Simulation summary

* aqueous acid attack by H3O⁺ on cluster-modeled low-k organosilicate (Si(CH3)(OH)2-OSiH3) with hydrolytic Si-O bond rupture, extra explicit waters: 3, etchant: 1 M, mechanism: associative: r2SCAN-D4/SMD//B3LYP-D4 (remark: this method missed its lab check; probably too high, as the hydronium must stay beside the bond) Gibbs energy barrier at 25 °C (largest rise from the reactants or any minimum reached first) 85.2 kJ/mol, log10 of the Eyring rate per bond in s⁻¹ (25 °C, 1 mol/L of etchant) -2.1
* the aqueous cleavage of the B-O bond of B(OH)F-OSi(OH)3 (a cluster model of borosilicate glass) by H3PO4, 3 further explicit waters, etchant at 1 mol/L, associative path: LC-ωPBE-D3(BJ)/SMD//B3LYP-D4 (remark: this method missed its lab check) Gibbs energy barrier at 25 °C (largest rise from the reactants or any minimum reached first) 52.6 kJ/mol, log10 of the Eyring rate per bond in s⁻¹ (25 °C, 1 mol/L of etchant) 3.6
* cleavage of the Ga–P bond by aqueous OH⁻ in the Ga(OH)2(H2O)-PH2 cluster model of GaP, reactants plus 2 explicit H2O, etchant conc. 1 M, hydrolysis route: DLPNO-CCSD(T)/CBS//B3LYP-D4 plus ωB97M-V/SMD solvation (remark: this method missed its lab check; the metal has fewer neighbors than in many solids, so may react far more easily than its film; the metal may hold too few waters; ωB97M-V's barriers on metals are below measured ones) Gibbs energy barrier at 25 °C (largest rise from the reactants or any minimum reached first) 100.5 kJ/mol, log10 of the Eyring rate per bond in s⁻¹ (25 °C, 1 mol/L of etchant) -4.8
* the aqueous cleavage of the Sn-O bond of Sn(OH)3-OSn(OH)3 (a cluster model of SnO2) by OH⁻, 1 further explicit water, etchant at 1 mol/L, hydrolysis: ωB97M-V/C-PCM//B3LYP-D4 (remark: this method missed its lab check; the metal has fewer neighbors than in many solids, so may react far more easily than its film; the metal may hold too few waters; with so few waters the separated reactants lie too high, so the etchant seems too reactive; ωB97M-V's barriers on metals are below measured ones; forms with a further bridge, which can be much lower, were left out) Gibbs energy barrier at 25 °C (largest rise from the reactants or any minimum reached first) 48.7 kJ/mol, log10 of the Eyring rate per bond in s⁻¹ (25 °C, 1 mol/L of etchant) 4.3
* aqueous cleavage of the Si-O bond of Si(CH3)3-OSi(OH)3 (a cluster model of a silylated oxide or low-k film) by water (helped by ethylenediamine), extra explicit waters: 3, etchant: 1 M, mechanism: associative: PBE0-D3(BJ)/SMD//B3LYP-D4 (remark: this method missed its lab check) Gibbs energy barrier at 25 °C (largest rise from the reactants or any minimum reached first) 94.5 kJ/mol, log10 of the Eyring rate per bond in s⁻¹ (25 °C, 1 mol/L of etchant) -3.8
* the aqueous cleavage of the Si-N bond of SiF3-NHSi(OH)3 (a cluster model of silicon nitride) by OH⁻, 3 further explicit waters, etchant at 1 mol/L, associative path: r2SCAN-D4/SMD//B3LYP-D4 (remark: this method missed its lab check; ωB97M-V's Si-N barriers are far below those from measured etch rates) Gibbs energy barrier at 25 °C (largest rise from the reactants or any minimum reached first) 56.1 kJ/mol, log10 of the Eyring rate per bond in s⁻¹ (25 °C, 1 mol/L of etchant) 3.0
* H3PO4 attack on a Si(OH)2F-OSiH3 cluster representing SiO2 with Si–O bond rupture in aqueous medium, 3 extra explicit H2O, [etchant] = 1 M, associative alternative to the lowest pathway found: ωB97M-V/SMD//B3LYP-D4 (remark: this method missed its lab check) Gibbs energy barrier at 25 °C (largest rise from the reactants or any minimum reached first) 72.9 kJ/mol
* aqueous cleavage of the Hf-O bond of Hf(OH)3-OZr(OH)3 (a cluster model of doped or mixed HfO2) by HF2⁻, 3 additional explicit water molecules, 1 M etchant, pathway in which the metal first binds the incoming group: LC-ωPBE-D3(BJ)/SMD//B3LYP-D4 (remark: this method missed its lab check; the metal has fewer neighbors than in many solids, so may react far more easily than its film; the metal may hold too few waters; ωB97M-V's barriers on metals are below measured ones; forms with a further bridge, which can be much lower, were left out) Gibbs energy barrier at 25 °C (largest rise from the reactants or any minimum reached first) 56.9 kJ/mol, log10 of the Eyring rate per bond in s⁻¹ (25 °C, 1 mol/L of etchant) 2.8
* the aqueous cleavage of the Si-N bond of SiH2(NH2)-NHSiH3 (a cluster model of hydrogen-rich nitride or polysilazane) by acid hydrolysis with H3O⁺, 3 further explicit waters, etchant at 1 mol/L, associative path: LC-ωPBE-D3(BJ)/SMD//B3LYP-D4 (remark: this method missed its lab check; probably overstates the barrier, as another protonated group would leave first; rough, as its top isn't a saddle; ωB97M-V's Si-N barriers are far below those from measured etch rates) Gibbs energy barrier at 25 °C (largest rise from the reactants or any minimum reached first) 25.8 kJ/mol, log10 of the Eyring rate per bond in s⁻¹ (25 °C, 1 mol/L of etchant) 8.3
* the aqueous cleavage of the Si-O bond of Si(OSiH3)2(OCH3)-OSiH3 (a cluster model of SiO2) by F⁻, 3 further explicit waters, etchant at 1 mol/L, associative path: LC-ωPBE-D3(BJ)/SMD//B3LYP-D4 (remark: this method missed its lab check) Gibbs energy barrier at 25 °C (largest rise from the reactants or any minimum reached first) 91.6 kJ/mol, log10 of the Eyring rate per bond in s⁻¹ (25 °C, 1 mol/L of etchant) -3.3
* H3PO4-assisted Si-N hydrolysis step in aqueous etching of SiCN (modeled by the Si(CH3)(NH2)2-NHSiH3 cluster), 3 extra explicit H2O, [etchant] = 1 M, associative alternative to the lowest pathway found: LC-ωPBE-D3(BJ)/SMD//B3LYP-D4 (remark: this method missed its lab check; ωB97M-V's Si-N barriers are far below those from measured etch rates) Gibbs energy barrier at 25 °C (largest rise from the reactants or any minimum reached first) 45.6 kJ/mol
* the aqueous cleavage of the Si-N bond of Si(OSi(OH)3)(OH)2-NHSiH3 (a cluster model of nitride with silica on it) by water (helped by H3PO4), 3 further explicit waters, etchant at 1 mol/L, an alternative to the lowest path found, associative path: LC-ωPBE-D3(BJ)/SMD//B3LYP-D4 (remark: this method missed its lab check; ωB97M-V's Si-N barriers are far below those from measured etch rates) Gibbs energy barrier at 25 °C (largest rise from the reactants or any minimum reached first) 40.2 kJ/mol
* the aqueous cleavage of the Si-Ge bond of Si(GeH3)(OH)2-GeH3 (a cluster model of SiGe) by HF with acetic acid, 3 further explicit waters, etchant at 1 mol/L, its parts already together, associative path: PBE0-D3(BJ)/SMD//B3LYP-D4 (remark: this method missed its lab check; ωB97M-V's barriers for Ge and SiGe are far above those from measured etch rates) Gibbs energy barrier at 25 °C (largest rise from the reactants or any minimum reached first) 54.9 kJ/mol, log10 of the Eyring rate per bond in s⁻¹ (25 °C, 1 mol/L of preassociated etchant) 3.2
* cleavage of the Si-N bond in Si(NHSiH3)2(OH)-NHSiH3 (Si3N4 cluster model) by aqueous HF in the presence of H3PO4, associative route in 1 M pre-associated etchant with 3 extra explicit solvent waters: r2SCAN-D4/SMD//B3LYP-D4 (remark: this method missed its lab check; another path, with a much lower barrier, may be taken instead; ωB97M-V's Si-N barriers are far below those from measured etch rates) Gibbs energy barrier at 25 °C (largest rise from the reactants or any minimum reached first, even off the path) 83.8 kJ/mol, log10 of the Eyring rate per bond in s⁻¹ (25 °C, 1 mol/L of preassociated etchant) -1.9
* the aqueous cleavage of the Si-H bond of SiHF2-H by HF2⁻, 3 further explicit waters, etchant at 1 mol/L, associative path: ωB97M-V/SMD//B3LYP-D4 (remark: this method missed its lab check) Gibbs energy barrier at 25 °C (largest rise from the reactants or any minimum reached first) 40.6 kJ/mol, log10 of the Eyring rate per bond in s⁻¹ (25 °C, 1 mol/L of etchant) 5.7, log10 of the second-order Eyring rate constant per bond in L mol⁻¹ s⁻¹ (25 °C, dilute limit) 7.3
* aqueous cleavage of the Si-O bond of Si(CH2NH2)(OH)2-OSiH3 (a cluster model of a low-k film or a silane's monolayer) by acid hydrolysis with H3O⁺, extra explicit waters: 3, etchant: 1 M, mechanism: associative: ωB97M-V/C-PCM//B3LYP-D4 (remark: this method missed its lab check) Gibbs energy barrier at 25 °C (largest rise from the reactants or any minimum reached first) 77.7 kJ/mol, log10 of the Eyring rate per bond in s⁻¹ (25 °C, 1 mol/L of etchant) -0.8
* ethylenediamine-mediated hydrolysis of the Si–O linkage in the SiO2 model compound SiF3-OSi(OH)3 under aqueous conditions, extra explicit waters: 3, etchant: 1 M, mechanism: associative: LC-ωPBE-D3(BJ)/SMD//B3LYP-D4 (remark: this method missed its lab check) Gibbs energy barrier at 25 °C (largest rise from the reactants or any minimum reached first) 41.1 kJ/mol, log10 of the Eyring rate per bond in s⁻¹ (25 °C, 1 mol/L of etchant) 5.6
* H3O⁺-mediated Al–N bond hydrolysis in Al(OH)2(H2O)–NHAl(OH)2(H2O) (AlN cluster model) in aqueous solution, reactants plus 3 explicit H2O, etchant conc. 1 M, hydrolysis route: PBE0-D3(BJ)/SMD//B3LYP-D4 (remark: this method missed its lab check; the metal has fewer neighbors than in many solids, so may react far more easily than its film; the metal may hold too few waters; ωB97M-V's barriers on metals are below measured ones; forms with a further bridge, which can be much lower, were left out) Gibbs energy barrier at 25 °C (largest rise from the reactants or any minimum reached first) 57.2 kJ/mol, log10 of the Eyring rate per bond in s⁻¹ (25 °C, 1 mol/L of etchant) 2.8
* Ge–Si hydrolysis (cluster: GeH3-SiH3, model for: SiGe, reagent and solvent: water), competing direct path, no adduct formed, not the lowest path found, 3 extra explicit waters, pure water: LC-ωPBE-D3(BJ)/SMD//B3LYP-D4 (remark: this method missed its lab check; ωB97M-V's barriers for Ge and SiGe are far above those from measured etch rates) Gibbs energy barrier at 25 °C (largest rise from the reactants or any minimum reached first) 204.6 kJ/mol
* Sn silicate Sn-O scission by HF with H3O⁺ (aqueous, cluster model Sn(OH)3-OSi(OH)3), 3 extra explicit H2O, [preassociated etchant] = 1 M, via initial coordination of the entering group to the metal: ωB97M-V/SMD//B3LYP-D4 (remark: this method missed its lab check; the metal has fewer neighbors than in many solids, so may react far more easily than its film; the metal may hold too few waters; ωB97M-V's barriers on metals are below measured ones; forms with a further bridge, which can be much lower, were left out) Gibbs energy barrier at 25 °C (largest rise from the reactants or any minimum reached first) 71.2 kJ/mol, log10 of the Eyring rate per bond in s⁻¹ (25 °C, 1 mol/L of preassociated etchant) 0.3
* wet-etch step in which aqueous H2O2 breaks the Zr-O bond of the ZrO2 cluster model Zr(OH)3-OZr(OH)3 while keeping its own O-O bond, with 3 more explicit water molecules and 1 mol dm⁻³ etchant, entering group attaches to the metal first, not the most favourable route found: ωB97M-V/SMD//B3LYP-D4 (remark: this method missed its lab check; the metal has fewer neighbors than in many solids, so may react far more easily than its film; the metal may hold too few waters; ωB97M-V's barriers on metals are below measured ones; forms with a further bridge, which can be much lower, were left out) Gibbs energy barrier at 25 °C (largest rise from the reactants or any minimum reached first) 72.2 kJ/mol
* aqueous cleavage of the Si-N bond of Si(NH2)3-NHSiH3 (a cluster model of silicon nitride) by water (helped by NH4⁺), extra explicit waters: 3, etchant: 1 M, mechanism: associative: ωB97M-V/SMD//B3LYP-D4 (remark: this method missed its lab check; probably overstates the barrier, as another protonated group would leave first; ωB97M-V's Si-N barriers are far below those from measured etch rates) Gibbs energy barrier at 25 °C (largest rise from the reactants or any minimum reached first) 49.6 kJ/mol, log10 of the Eyring rate per bond in s⁻¹ (25 °C, 1 mol/L of etchant) 4.1
* Si(CH3)(OH)2-OSiH3 + H2O reaction (aqueous, NH3-assisted, Si-O cleavage, low-k OSG cluster model), extra explicit waters: 3, etchant: 1 M, mechanism: associative: PBE0-D3(BJ)/SMD//B3LYP-D4 (remark: this method missed its lab check) Gibbs energy barrier at 25 °C (largest rise from the reactants or any minimum reached first) 67.1 kJ/mol, log10 of the Eyring rate per bond in s⁻¹ (25 °C, 1 mol/L of etchant) 1.0
* the aqueous cleavage of the Si-N bond of Si(NH2)3-N(SiH3)2 (a cluster model of silicon nitride) by H3PO4 with H3O⁺, 3 further explicit waters, etchant at 1 mol/L, its parts already together, associative path: r2SCAN-D4/SMD//B3LYP-D4 (remark: this method missed its lab check; probably overstates the barrier, as another protonated group would leave first; ωB97M-V's Si-N barriers are far below those from measured etch rates) Gibbs energy barrier at 25 °C (largest rise from the reactants or any minimum reached first) 44.8 kJ/mol, log10 of the Eyring rate per bond in s⁻¹ (25 °C, 1 mol/L of preassociated etchant) 4.9